Calculated properties

Formula  Space group  Case  Method  Remark  Result
Al2SiO5  Pnnm  -  hybrid DFT (HSE06)  -  net magnetization 0.00 μ_B/atom
ScHf2Ir2PtSnBiTe  Imm2  -  DFT (r2SCAN)  with spin-orbit coupling  formation energy with respect to competing phases 96 meV atom⁻¹
Er<sub>15</sub>Ga<sub>2</sub>Si<sub>14</sub>  Pmma  -  r2SCAN+rVV10, from the Fermi surface  -  average plasma frequency ω<sub>p</sub> 3.39 eV
MgZnGe<sub>2</sub>As<sub>4</sub>  P222<sub>1</sub>  -  a photodiode's simulation (drift-diffusion, with HSE06's gap and AMSET on r2SCAN's bands)  -  bandwidth (BW) as a photodiode 33.27 GHz; η × f<sub>3dB</sub> 33.27 GHz; saturation photocurrent per unit area 3544.9 A/cm²; QE (λ = 670 nm) 100 %
ZnBeS2  P-4m2  -  G0W0@r2SCAN (with r2SCAN's spin-orbit coupling added)  -  calculated E<sub>g</sub>^dir (G0W0+SOC) 4.74 eV; calculated ΔE<sub>g</sub> (direct minus fundamental, SOC-corrected G0W0) 0.12 eV
CoPt<sub>3</sub>  Cmmm  double counting: fixed, bands: pbesol, kelvin: 600  PBEsol+DMFT at 600 K with a fixed double counting  with mostly assumed scattering  paramagnetic PF (DMFT, 600 K) 0.7 μW/(cm K²); κ<sub>el</sub> (DMFT, PM phase, T = 600 K) 58.5 W/m-K
ScSbO<sub>4</sub>  P2/c  -  Boltzmann equation in r2SCAN  -  wave-like tunneling fraction of the lattice thermal conductivity at room temperature from the Boltzmann transport equation with r2SCAN 2.00 %; max-to-min anisotropy ratio of the phonon thermal conductivity at room temperature from r²SCAN BTE calculations 1.24; r2SCAN BTE phonon thermal conductivity κ<sub>ph</sub> in the direction of poorest heat conduction at room temperature 14.57 W/m-K; mean relative spectral width of the phonon modes at room temperature from Boltzmann transport theory at the r²SCAN level 1.00 %; average lattice thermal conductivity at room temperature from the Boltzmann transport equation with r2SCAN 15.87 W/m-K
BaAl<sub>12</sub>O<sub>19</sub>  P6<sub>3</sub>mc  -  hybrid DFT (HSE06)  -  calculated smallest direct band-gap energy E<sub>g</sub>,dir 6.72 eV
SiP4SeCl2  P-1  (001) surface  r2SCAN+rVV10  -  surface energy γ 0.09 J m-2
Na<sub>2</sub>PO<sub>3</sub>  C2/m  -  r2SCAN+rVV10  -  net magnetization 0.00 μ_B/atom
ScGa<sub>3</sub>O<sub>3</sub>N<sub>2</sub>  P6<sub>3</sub>/mmc  temperature: 300  Boltzmann equation in PET-MAD, on a structure that the potential relaxed and DFT didn't  -  mean LTC at room temperature (phonon Boltzmann equation, machine-learned force field) 24.38 W/m-K; lattice thermal conductivity along the most conductive direction at room temperature from the Boltzmann transport equation with a machine-learned potential 28.75 W/m-K; phonon thermal conductivity κ<sub>ph</sub> in the direction where it is lowest, from the Boltzmann equation with an ML potential at room temperature 15.64 W/m-K; lattice thermal conductivity anisotropy ratio κ<sub>max</sub>/κ<sub>min</sub> at room temperature (BTE, machine-learned potential) 1.84; mean phonon thermal conductivity κ<sub>ph</sub> at room temperature for isotopically pure material (Boltzmann transport, machine-learned force field) 25.00 W/m-K; average fractional linewidth Γ/ω at room temperature from the phonon BTE with an ML potential 1.53 %
Nb<sub>2</sub>N (niobium subnitride)  P-3m1  -  DFT (r2SCAN)  -  bulk modulus 245 GPa
Ta2In2CS2  R-3m  -  vdW-DF3-opt2  -  formation energy from the elements -0.71 eV per atom
Cu2BeGeS4  I-42m  -  DFT (r2SCAN)  -  a-axis lattice thermal conductivity at room temperature (r2SCAN, phonon BTE) 9.48 W/m-K; lattice thermal conductivity along the b axis at room temperature (BTE, r2SCAN) 9.48 W/m-K; c-axis lattice thermal conductivity at room temperature from the Boltzmann transport equation with r2SCAN 8.69 W/m-K; Λ at κ<sub>cum</sub>/κ<sub>L</sub> = 0.5 (r2SCAN phonon BTE, 300 K) 124.3 nm; isotopically pure average lattice thermal conductivity at room temperature (r2SCAN, BTE) 9.35 W/m-K; four-phonon contribution to the total scattering rate of heat-carrying phonons at room temperature (BTE, r2SCAN) 11.0 %
Ba<sub>3</sub>O  P6<sub>3</sub>/mcm  -  r2SCAN+rVV10  -  bulk modulus 16 GPa
YZnGa  P63mc  (10-13) surface  DFT (r2SCAN)  -  surface energy γ 1.40 J m-2
Cs<sub>2</sub>TiSnW<sub>2</sub>O<sub>8</sub>(AsO<sub>4</sub>)<sub>2</sub>  P3  -  DD-r2SCANH with spin-orbit coupling  -  E<sub>g</sub>^dir − E<sub>g</sub> (DD-r2SCANH) 0.00 eV
Ga<sub>3</sub>Al<sub>7</sub>Se<sub>15</sub>  Cc  -  DFT (r2SCAN)  -  formation energy from the elements -0.91 eV per atom
ZrTi4C5  R-3m  -  DFT (r2SCAN)  -  shear modulus 183 GPa; elastic modulus (E) 442 GPa
(110)-oriented Fe<sub>4</sub>RuSi<sub>5</sub> surface  P4/mmm  spin polarisation off  DFT (r2SCAN)  -  work function 4.97 eV
Cs₂HgSnTe₄  I-42m  temperature: 300  r2SCAN+rVV10  -  c-axis lattice thermal conductivity at room temperature from the Boltzmann transport equation with r2SCAN 0.91 W/m-K
FeW2O6  Immm  wavelength: 633, thickness: 10  r2SCAN, for the best-conducting or the mean polarisation  -  lowest plasmon energy (best-conducting or mean polarization) 2.22 eV
Bi<sub>7</sub>TaO<sub>16</sub>  P-1  temperature: 300  Boltzmann equation in r2SCAN  -  average κ<sub>L</sub> (r2SCAN, 300 K) 3.28 W/m-K; r2SCAN BTE phonon thermal conductivity κ<sub>ph</sub> in the direction of poorest heat conduction at room temperature 2.34 W/m-K; max-to-min anisotropy ratio of the phonon thermal conductivity at room temperature from r²SCAN BTE calculations 1.80; mean fractional phonon linewidth ⟨Γ/ω⟩ at room temperature from r²SCAN 2.6 %; wave-like tunneling fraction of the lattice thermal conductivity at room temperature from the Boltzmann transport equation with r2SCAN 13.68 %
Mg2ZnN2  I4/mmm  -  r2SCAN with the gap of HSE06, with independent particles  -  k<sub>film</sub>(193 nm) 1.09; refractive index n of the film at 193 nm 2.29